Simulation summary

Compound  Symmetry  System  Theory  Remark  Result
orthorhombic Ge₂PbSn  Pmc2₁, No. 26  -0.8% (001) biaxial strain  r2SCAN meta-GGA  -  N(E) within ~0.2 eV of E_F 0.068 states/eV per atom; E_strained − E_unstrained 1.406 meV atom⁻¹; average in-plane stress (tensile positive) -0.933 GPa
Mg2CdHgZnSe5  Cm  -  GGA-PBEsol  doubtful  static ε_r 11